DFT results

Q: What does r²SCAN give for AuRhV<sub>3</sub> [I4mm, #107]?
A: The ω<sub>p</sub> is 2.83 eV, the Fermi-surface rms average of v<sub>F</sub> is 2.31 ×10⁵ m/s, the λ × ρ<sub>0</sub> is 15.7 ×10⁻¹⁶ Ω m², the smallest intraband plasma frequency is 2.73 eV, the highest plasma frequency ω<sub>p</sub> in any direction is 2.87 eV and the ρλ product along the best axis is 15.0 ×10⁻¹⁶ Ω m².

Q: What does r²SCAN+U give for Cr<sub>2</sub>Li<sub>5</sub>O<sub>10</sub>V<sub>3</sub> [P-1, #2]?
A: The m<sub>e</sub>* along b is 16 m0.

Task: estimate the r²SCAN+rVV10 result for Ga<sub>2</sub>S<sub>3</sub> (gallium sesquisulfide) [I4<sub>1</sub>md, #109].
Answer: average Bader charge of Ga 1.30 e and average Bader charge of S -0.87 e

Q: What does r²SCAN give for Co<sub>2</sub>La<sub>3</sub>Mg<sub>3</sub> [C2/m, #12]?
A: The electronic DOS at the Fermi energy is 0.68 per eV per atom.

Q: What does r²SCAN+rVV10 shifted to the HSE06 gap give for Al<sub>2</sub>BiGaS<sub>6</sub> [C2/c, #15]?
A: The direct absorption onset at α = 1 μm⁻¹ is 3.12 eV, the computed blueshift of the absorption onset from the bandgap is 0.19 eV, the direct absorption onset at α = 10 μm⁻¹ is 3.45 eV, the optical absorption coefficient for vertical transitions at a wavelength of 589 nm is 0.00 per μm and the theoretical maximum power conversion efficiency of a 0.5 μm thick solar cell from direct absorption is 3.1 %.

Task: estimate the r²SCAN result for 54R-ZnS [R3m].
Answer: m*<sub>DOS</sub> (electrons) 0.20 m0, effective conduction band density of states (300 K) 2.3e+18 per cm³, splitting between the lowest and second-lowest conduction bands 0.02 eV, effective mass (holes) 1.4 m0, DOS effective mass m*<sub>DOS</sub> (holes) 1.9 m0 and effective density of states in the valence band at 300 K 6.6e+19 per cm³
As measured, ZnS (phase not stated) has a hole mass of 0.58 m_e.

Task: estimate the r²SCAN result for HfP<sub>4</sub>Sr<sub>2</sub>U [P2/m, #10].
Answer: saturation magnetisation μ_0M_s 0.11 T and P(E<sub>F</sub>) 60 %

Q: What does r²SCAN give for NbMnAl2 [P4/mmm]?
A: The imaginary part of the dielectric constant due to interband transitions at 3 eV is 17 and the imaginary part of the dielectric constant due to interband transitions at 5 eV is 9.2.

Task: estimate the r²SCAN+rVV10 result for Br<sub>6</sub>KRe [C2/c, #15].
Answer: main component V<sub>zz</sub> of the EFG tensor at K 0.18 ×10²¹ V/m², η<sub>Q</sub>(K) 0.26, modulus of the potassium nuclear quadrupole coupling e²Qq/h 0.268 MHz, position of the highest-frequency peak in the potassium NQR spectrum 0.135 MHz, main component V<sub>zz</sub> of the EFG tensor at Re -7.46 ×10²¹ V/m² and η<sub>Q</sub>(Re) 0.57

Q: What does r²SCAN give for Cu<sub>4</sub>La<sub>3</sub>Zn<sub>7</sub> [C2/m, #12]?
A: The unscreened Drude plasma energy is 3.47 eV, the lowest unscreened intraband plasma energy over electric-field directions is 2.87 eV, the lowest bulk plasmon energy is 12.56 eV, the plasmonic figure of merit −ε′/ε″ at 633 nm is 0.54, the solar-weighted absorptance of an optically thick sample is 33 % and the T<sub>vis</sub> of a 10 nm film is 24 %.

Q: What does r²SCAN give for Y2CoNiGe4 [Amm2]?
A: The Y 4d orbital occupancy per atom is 2.2, the Y 4d-band center vs. E<sub>F</sub> (occupied states) is -2.80 eV, the Co 3d orbital occupancy per atom is 8.0, the Co 3d-band center vs. E<sub>F</sub> (occupied states) is -1.68 eV, the Ni 3d orbital occupancy per atom is 8.9 and the Ni 3d-band center vs. E<sub>F</sub> (occupied states) is -2.43 eV.

Task: estimate the r²SCAN result for YZn<sub>3</sub>Zr [Cmcm, #63].
Answer: unscreened Drude plasma energy 3.78 eV, lowest unscreened intraband plasma energy over electric-field directions 2.26 eV, lowest bulk plasmon energy 14.21 eV, plasmonic figure of merit −ε′/ε″ at 633 nm 0.46, solar-weighted absorptance of an optically thick sample 42 % and T<sub>vis</sub> of a 10 nm film 41 %

Task: estimate the r²SCAN+U result for CrLi<sub>4</sub>O<sub>12</sub>W<sub>3</sub> [P1, #1].
Answer: electron m* at 2° relative to the c axis 0.70 m0, m<sub>e</sub>* at 21° from the (010) plane normal 8.2 m0 and effective mass of conduction electrons along a direction inclined 21° to the reciprocal lattice vector a* 15 m0

Q: What does r²SCAN give for Ba3AuSi2 [P21/c]?
A: The computed bandgap energy is 0.00 eV.

Q: What does r²SCAN give for ordered Hf<sub>0.5</sub>Zr<sub>0.5</sub>B<sub>2</sub> [P6/mmm, #191]?
A: The elastic modulus c<sub>11</sub> is 601 GPa, the elastic modulus c<sub>12</sub> is 58.3 GPa, the elastic modulus c<sub>13</sub> is 121 GPa, the elastic modulus c<sub>33</sub> is 454 GPa and the elastic modulus c<sub>44</sub> is 264 GPa.

Task: estimate the r²SCAN+rVV10 result for MnNa<sub>2</sub>S<sub>4</sub>Sn [C2, #5].
Answer: E(VB) − E(VB−1) in the spin channel of the valence-band maximum 0.33 eV

Task: estimate the r²SCAN result for RbCu3Sc2S5 [Cmcm].
Answer: effective mass of holes in the a direction 0.36 m0, hole effective mass along [001] 1.1 m0 and hole effective mass along the b axis 2.3 m0

Task: estimate the r²SCAN result for B<sub>2</sub>Ir<sub>2</sub>Ni<sub>3</sub> [C2/m, #12].
Answer: abs. cross section per particle volume (small sphere in water, 400–700 nm) 17 μm²/μm³ and abs. cross section per particle volume (small sphere in water, 700–1350 nm) 4.2 μm²/μm³

Q: What does r²SCAN+U give for Cu5Mn2O10 [P-1]?
A: The average Bader volume per Cu atom is 10.6 Å^3, the average Bader volume per Mn atom is 7.6 Å^3 and the average Bader volume per O atom is 13.1 Å^3.

Task: estimate the r²SCAN result for IrNiSn<sub>2</sub> [Pnnm, #58].
Answer: average Bader charge of Ni -0.26 e, average Bader charge of Ir -1.11 e and average Bader charge of Sn 0.69 e

Task: estimate the r²SCAN+rVV10 result for OSb<sub>2</sub>Sr<sub>3</sub> [Cmcm, #63].
Answer: average Bader charge of Sr 1.43 e, average Bader charge of Sb -1.39 e and average Bader charge of O -1.51 e

Task: estimate the r²SCAN result for Li4NiCuGa2 [P-4m2].
Answer: average Bader volume per Li atom 3.3 Å^3, average Bader volume per Ni atom 20.8 Å^3, average Bader volume per Cu atom 21.5 Å^3 and average Bader volume per Ga atom 23.4 Å^3

Task: estimate the r²SCAN result for Co<sub>8</sub>CrHf<sub>3</sub> [R3m, #160].
Answer: main component V<sub>zz</sub> of the EFG tensor at Cr 0.37 ×10²¹ V/m², η<sub>Q</sub>(Cr) 0.00, modulus of the chromium nuclear quadrupole coupling e²Qq/h 1.35 MHz and position of the highest-frequency peak in the chromium NQR spectrum 0.674 MHz

Task: estimate the r²SCAN + SOC result for BiF<sub>5</sub>Zn [C2/c, #15].
Answer: SOC-induced valence-band spin splitting 0.00 meV, valence-band linear Rashba/Dresselhaus spin-splitting coefficient 0.00 eV Å, conduction-electron spin splitting 0.00 meV and spin-splitting coefficient α<sub>CB</sub> 0.00 eV Å